Computed values

We ran DFT-r2SCAN on Ru3O4 (P2/m) and found that its largest site-resolved magnetic moment is 0.76 μB, its saturation magnetization is 0.01 T and its magnitude of the spin polarisation P at the Fermi energy is 8 %.
When MoMnSi (Pnma) is calculated with DFT-r2SCAN, the shear modulus is 106 GPa and the elastic modulus is 266 GPa.
When CoNiPd4Si3 (Amm2) (double counting: fixed, bands: pbesol, kelvin: 600) is calculated with PBEsol+DMFT at 600 K with a fixed double counting, paramagnetic, the calculated paramagnetic-phase band gap from dynamical mean-field theory is 0.0 eV, the DMFT mass enhancement 1/Z is 1.55, the electronic specific heat coefficient γ per formula unit from dynamical mean-field theory is 19.9 mJ/(mol K²), the maximum persistent local magnetic moment along one axis in the paramagnetic state (DMFT) is 0.56 μB and the maximum root-mean-square z component of the instantaneous local moment in DMFT is 1.47 μB.
We ran DFT-r2SCAN on LaAlO3 (P-1) and found that its net magnetic moment μ is 0.00 μB per atom.